Calculated properties

formula & symmetry & method & permittivity at 633 nm (ε1) & permittivity at 633 nm (ε2) \\
\hline
LaCuZn11 & C2/m & DFT (r2SCAN) & -11 & 35 \\
tetragonal La$_{2}$Cu$_{4}$InSn$_{3}$ & P-4m2, #115 & DFT (r2SCAN) & 0.60 & 19 \\